fluorine-modified reconstructed m-HfO₂(001), with O replaced by 2 F (0.9 per 100 Å²), recoil ejection of HfF from the surface, kick along the outward normal to the group HfF as a whole with ligands that it shared with its neighbours, which has 6 Hf-O and 1 F-Hf bonds to the surface and whose Hf lies 1.42 Å below the highest atom, 1.06 nm² cell at 0 K, one trajectory after a recoil of 23.85 eV, the departing fragment being the kicked atoms with any ligands that hung on them, less any that have broken away
functional: r²SCAN molecular dynamics
F_restore on the departing fragment, t = 315.27 fs: -0.74 eV/Å

initially bare Si(100), with buckled dimers (p(2×2)), then modified (added Br: 10.2 per nm²), recoil ejection of Br from the surface, kick along the outward normal to the Br atom, which has 1 Br-Si bond to the surface and is outermost, 1.18 nm² cell at 0 K, one trajectory after a recoil of 3.014 eV, the departing fragment being the kicked atoms with any ligands that hung on them, less any that have broken away
functional: r²SCAN molecular dynamics
F_restore on the departing fragment, t = 375.07 fs: 1.31 eV/Å

initially clean Al(100) with 18.9 Cl atoms added per nm², recoil ejection of AlCl2 from the surface, kick along the outward normal to the group AlCl2 as a whole, which has 2 Al-Cl bonds to the surface and whose Al lies 1.30 Å below the highest atom, 1.27 nm² cell at 0 K, one trajectory after a recoil of 2.353 eV, the departing fragment being the kicked atoms with any ligands that hung on them, less any that have broken away
functional: r²SCAN molecular dynamics
remark: may be off, as the trajectory didn't conserve energy well
F_restore on the departing fragment, t = 845.45 fs: 0.17 eV/Å
F_restore on the departing fragment, t = 977.91 fs: 0.05 eV/Å

rearranged form of amorphous SiO2 with OH, then modified (added HCl: 2.8 per nm²), recoil ejection of Cl from the surface, kick along the outward normal to the Cl atom, which has no covalent bonds to the surface and lies 0.25 Å below the highest atom, 1.45 nm² cell at 0 K, one trajectory after a recoil of 1.915 eV, the departing fragment being the kicked atoms with any ligands that hung on them, less any that have broken away
functional: r²SCAN molecular dynamics
remark: may be off, as the trajectory didn't conserve energy well; a learned potential made the glass
F_restore on the departing fragment, t = 185.8 fs: 0.91 eV/Å
F_restore on the departing fragment, t = 233.8 fs: 0.16 eV/Å

reconstructed OH-terminated amorphous InGaZnO₄ surface with 3.4 HF/nm² added, recoil ejection of Zn from the surface, kick along the outward normal to the Zn atom, which has 3 Zn-O and 1 Zn-F bonds to the surface and lies 1.29 Å below the highest atom, 1.16 nm² cell at 0 K, one trajectory after a recoil of 10.38 eV, the departing fragment being the kicked atoms with any ligands that hung on them, less any that have broken away
functional: r²SCAN molecular dynamics
remark: may be off, as the trajectory didn't conserve energy well; a learned potential made the glass
F_restore on the departing fragment, t = 10.3 fs: 1.70 eV/Å
F_restore on the departing fragment, t = 19.3 fs: 2.79 eV/Å
F_restore on the departing fragment, t = 29.8 fs: 4.36 eV/Å
F_restore on the departing fragment, t = 41.8 fs: 5.26 eV/Å
F_restore on the departing fragment, t = 58.3 fs: 5.42 eV/Å
F_restore on the departing fragment, t = 104.82 fs: 1.68 eV/Å

initially clean Mo(110) with 3.6 H atoms added per nm², recoil ejection of MoH from the surface, kick along the outward normal to the group MoH as a whole with ligands that it shared with its neighbours, which has 10 Mo-Mo and 2 H-Mo bonds to the surface and whose Mo lies 1.07 Å below the highest atom, 0.84 nm² cell at 0 K, one trajectory after a recoil of 8.011 eV, the departing fragment being the kicked atoms with any ligands that hung on them, less any that have broken away
functional: r²SCAN molecular dynamics
F_restore on the departing fragment, t = 13.99 fs: 2.93 eV/Å
F_restore on the departing fragment, t = 27.19 fs: 2.24 eV/Å
F_restore on the departing fragment, t = 42.59 fs: 2.63 eV/Å
F_restore on the departing fragment, t = 62.39 fs: 2.36 eV/Å
F_restore on the departing fragment, t = 82.19 fs: 1.73 eV/Å
F_restore on the departing fragment, t = 108.59 fs: 1.20 eV/Å